DFT results

Within r2SCAN+D3(BJ), monoclinic GeO8Ti3 in #12 is found to have a calculated largest gap near E_F of 1.864 eV and a calculated HOMO-LUMO energy gap ΔE_HL of 1.864 eV.

Within DFT-PBEsol, rhombohedral ordered Cd0.25Hg0.25Zn0.5S in #160 is found to have a calculated largest gap near E_F of 0.664 eV and a calculated HOMO-LUMO energy gap ΔE_HL of 0.664 eV.